First-principles data

Task: estimate the r2SCAN result for CaYTl (P63/mmc).
Answer: volumetric mass density 6.37 g/cm³, signed distance to the hull of all other phases (positive above) -4 meV/atom, cohesive energy per atom 3.21 eV atom⁻¹ and N(E_F) 0.12 per eV per atom

Task: estimate the r2SCAN result for Ti₅Al₂N₃ (R3̄m, rhombohedral).
Answer: total magnetic moment per atom 0.00 μ_B/atom

Q: What does Boltzmann equation in r2SCAN give for wurtzite CdSe (P63mc)?
A: The relative coherence contribution to the lattice thermal conductivity at room temperature (BTE, r2SCAN) is 0.90 %, the r2SCAN Boltzmann-transport lattice thermal conductivity anisotropy (highest/lowest direction) at room temperature is 1.13, the lowest directional κ_L at room temperature (r2SCAN, phonon BTE) is 6.59 W m⁻¹ K⁻¹, the mean phonon Γ/ω at room temperature (r2SCAN BTE) is 2.92 % and the κ_l,avg (300 K, phonon BTE, r2SCAN) is 6.87 W m⁻¹ K⁻¹.
When it is measured, the thermal conductivity is 9 W/(m K) (300 K, approximate).

Task: estimate the r2SCAN result for Y₄N₃ (R3̄m, rhombohedral).
Answer: electron–phonon coupling constant times mean square phonon energy (r2SCAN, including any spin–orbit correction) 284 meV² and logarithmic moment ω_log of the Eliashberg spectral function at the r2SCAN level, after any spin-orbit correction 30.6 meV

Task: estimate the r2SCAN result for Ru₂LuSi₂ (I4/mmm, tetragonal).
Answer: ΔH_f -0.93 eV atom⁻¹

Q: What does DD-r2SCANH give for Na₂O (Fm3̄m, cubic)?
A: The offset of the lowest direct gap above the band gap computed with DD-r²SCANH is 0.00 eV.

Q: What does r2SCAN give for SnBeCu₂S₄ (I4̄, tetragonal)?
A: The ΔH_f is -0.62 eV atom⁻¹.

Q: What does r2SCAN give for the (010) surface of W2Mo3Si3 (Ibam)?
A: The specific surface energy is 2.48 J m⁻².

Task: estimate the r2SCAN result for NpRh8 (I4/mmm).
Answer: maximum on-site magnetic moment 2.10 Bohr magnetons, saturation magnetization 0.00 T, unsigned degree of spin polarisation at E_F 0.00 % and lowest energy among non-FM spin configurations, referenced to FM -54 meV per magnetic atom

Task: estimate the the Bethe-Salpeter equation (on r2SCAN's bands) result for Dy2O3 (P-3m1).
Answer: BSE binding energy of the lowest singlet exciton 0.581 eV, exciton singlet–triplet splitting 228.8 meV, first bright exciton's oscillator strength in its most strongly absorbed polarisation 1.66 per nm³, total oscillator strength of the first bright excitonic transition 0.55 per nm³, energy of the first non-dark singlet exciton relative to the lowest singlet 42 meV and energy separation from S_1 to the first bright excitonic state 42 meV

Q: What does r2SCAN+rVV10 give for Sr3Ga3Al (C2/m)?
A: The ΔH_f is -0.47 eV atom⁻¹.

Q: What does MPB, on r2SCAN with the gap of HSE06 give for La₃Si₆N₁₁ (P4bm, tetragonal)?
A: The minimum waveguide pitch (two guides, λ = 633 nm) is 890 nm.

Q: What does r2SCAN+rVV10 give for the (100) surface of CdInAlSe4 (I-4)?
A: The specific surface energy is 0.61 J m⁻².

Task: estimate the r2SCAN+rVV10 result for a (0 0 1) slab of SiSe₂ (P2₁/c, monoclinic).
Answer: valence band maximum below the vacuum level 6.03 eV

Task: estimate the HSE06 result for M-NbNdO₄ (remark: 4f levels left out).
Answer: calculated E_g^dir 5.36 eV and calculated E_g^SOC 5.28 eV

Task: estimate the r2SCAN result for a (1 0 1) slab of Ta₂Ti₃C₄ (C2/m, monoclinic).
Answer: workfunction 4.25 eV